Q: What does DFT (r2SCAN) give for a neutral Te-on-Ge antisite (site 1 of 4) in Cu2GeTe3 (P1) (24-atom cell, from the pure elements)?
A: The formation energy is 1.1 eV.

Task: estimate the DFT (PBEsol) result for the (100) surface of BaSc2As2 (I4/mmm, #139) (4.4 Å film).
Answer: surface energy 0.9 J/m²

Q: What does DFT (r2SCAN) give for substitutional niobium on the titanium site (NbTi) in TiTaW2Mo4 (R-3m, #166) (25% Nb)?
A: The density of states within about 0.4 eV of the Fermi level is 0.582 states/eV per atom.

Q: What does DFT (r2SCAN) give for a neutral Hg vacancy (next to 3 S and 1 Se) in CdHgSSe (P3m1) (36-atom cell)?
A: The mean outward shift of the defect site's first shell of neighbours is -0.108 Å and the largest shift of a host atom is 0.236 Å.

Task: estimate the hybrid DFT (HSE06) result for a neutral vacant manganese site (VMn) (next to 4 Br and 2 S) in MnBiS2Br (C2/m, #12) (30-atom cell, from the pure elements) (remark: not the ground state; doubtful: it includes the strain energy of another functional's geometry).
Answer: formation energy 4.5 eV

Q: What does DFT (r2SCAN) give for Sr2Mg2Sb3 (P-1, #2)?
A: The lattice constant a is 4.735 Å, the lattice constant b is 9.061 Å and the lattice constant c is 10.97 Å.

Task: estimate the TM result for substitutional antimony on the indium site (SbIn) in YInO3 (Pnma, #62) (1 in 8).
Answer: calculated gap between filled and empty levels 1.683 eV

Task: estimate the optPBE-vdW result for the (010) surface of SrPdNiAl5 (Imm2) (10.8 Å film) (remark: doubtful: it includes the strain energy of another functional's geometry).
Answer: surface energy 1.3 J/m²

Task: estimate the hybrid DFT (HSE06) result for a 2D sheet of HfSnPtSe6.
Answer: calculated widest gap near the Fermi level 1.604 eV and calculated gap between filled and empty levels 1.604 eV

Q: What does DFT (r2SCAN) give for a thin film exposing the (10-10) face of NaSrBi (about 7 Å thick (on the ordered crystal's own axes), with Ba for the outermost Sr)?
A: The calculated band gap is 0.6 eV.

Q: What does hybrid DFT (HSE06) give for Mo2Mn3Co (R-3m)?
A: The bulk modulus is 314 GPa.

Q: What does DFT (PBEsol) give for the (101) surface of Co4Pt5Cu (P4/mmm, #123) (10.6 Å film)?
A: The work function is 4.8 eV.